Crystal	Case	Method	Remark	Reverse activation barrier from the separately adsorbed products [eV]
H2* → 2 H* on Cl-precovered Mo(110) (8.9 Cl/nm²)	surface cell area 1.12 nm²	r2SCAN+rVV10//rev-vdW-DF2	the same calculation in rev-vdW-DF2 missed its lab check on clean surfaces' barriers; the layer rearranges into a higher form than its reference, and a lower one may exist	1.04